DFT results

crystal; space group; system; functional; theoretical electronic band gap [eV]; observed
Lu3InO4F4; P1; -; r²SCAN50+SOC; 8.00; -
ordered Mg0.5Cd0.5Se; P-4m2; (001)-plane biaxial strain: -3.6%; HSE06 hybrid DFT; 2.45; -
Al4N3P; Pm; -1.5% biaxial strain in the (001) plane; r2SCAN meta-GGA; 0.95; -
RhAuSn2; P-3m1; cell parameters taken from NiAuSn2; HSE12; 0.00; -
SiC; Imm2; ε_biax = +1.6% in the (100) plane, all other strains zero; GW (G₀W₀@r²SCAN); 1.25; unstrained SiC (4H, P63mc): band gap 3.25 eV (300 K)
Ca2SbF; Pmmn; -; optB86b-vdW; 0.96; -
TiNbGaAl; Pmmm; -; HSE06 hybrid DFT; 0.00; -
YNbO4; P2/c; -; r2SCAN meta-GGA; 3.86; YNbO4 (C2/c): optical gap 4.4 eV (luminescence excitation spectrum)